Q: What does HSE06@PBE give for a W substitutional on Mo (next to 2 S, 1 Se and 3 Te) in a sheet of Mo4SeS3Te4 (1 in every 16 substituted) (remark: doubtful)?
A: The electron affinity is 4.17 eV.

Q: What does HSE06 give for the ordered Sn0.5Ge0.5Te(110) surface (space group P4/mmm) (12.2 Å thick film)?
A: The electron affinity is 3.64 eV.

Task: estimate the PBE result for the (11-20) surface of Ga5N2P2As (space group R3m) (5.4 Å film).
Answer: electron affinity 4.41 eV

Q: What does PBE give for the zinc-blende HgSe(110) surface (6.7 Å thick film)?
A: The electron affinity is 4.69 eV.